First-principles data

With PBEsol ΔSCF on r2SCAN+rVV10 geometries, we obtain for a surface Mo atom (bonded to 10 Mo, and to O, W and Cl of the adsorbate; level with the adsorbate-free surface's top heavy atom; one of 2 alike) beside intact adsorbed WOCl4 on uncovered (110) face of molybdenum (surface coverage 0.89 nm⁻²) (remark: its lab check passed, but had no case like this; partly dissociated, with a bond stretched by over 18%; at best metastable, as a reacted form is lower) a binding energy of the Mo 3d5/2 photoemission line (zero at the Fermi level, calibrated using one measured line) of 227.84 eV and a Mo 3d5/2 relative binding energy (substrate line set to zero) of -0.06 eV.